We ran LAK ΔSCF on r²SCAN geometries on the nearest metal to an H on metal at an O vacancy holding two H (charge +2) in amorphous Ga-Zn-O with Ga:Zn = 2:1 (remark: not checked against measurements; a learned potential made the glass; most sites include a lasting rearrangement of the glass) and found that its scatter (1σ) of the core-level Ga 2p binding-energy shift (over 7 sites where that is Ga) is 0.32 eV.